According to r²SCAN+rVV10//rev-vdW-DF2, the surface reaction HCOOH_ads → COOH_ads + H_ads on Mo(110) with 7.1 × 10¹⁴ cm⁻² of preadsorbed F (surface cell area 1.12 nm²) (remark: the same calculation in rev-vdW-DF2 missed its lab check on clean surfaces' barriers; the layer rearranges into a higher form than its reference, and a lower one may exist; the barrier may be too high, as the path starts above the reactants' lowest state) has an activation barrier from the adsorbed reactant of 0.49 eV.
At the rev-vdW-DF2 level, the reaction CCCC* → CCC* + C* on Ru(0001) (remark: this method missed its lab check) shows an activation barrier from the adsorbed reactant of 1.05 eV.
According to rev-vdW-DF2, the elementary step HCl* → Cl* + H* on N/Rh(111) (N precoverage 6.0 nm⁻²) (surface cell area 1.01 nm²) (remark: this method missed its lab check on clean surfaces' barriers; the layer has a lower arrangement that the search missed; the layer rearranges into a lower form than its reference) has an activation barrier from the adsorbed reactant of 0.07 eV.
At the optB88-vdW//rev-vdW-DF2 level, the surface reaction HCOO_ads → CO$_{2}$_ads + H_ads on Ir(111) with 13.6 × 10¹⁴ cm⁻² of preadsorbed F (surface cell area 1.03 nm²) (remark: the same calculation in rev-vdW-DF2 missed its lab check on clean surfaces' barriers; the barrier may be too high, as the path starts above the reactants' lowest state; the saddle is mainly another motion than the bond's breaking) shows an activation barrier from the adsorbed reactant of 2.00 eV and a reverse activation barrier from the separately adsorbed products of 1.69 eV.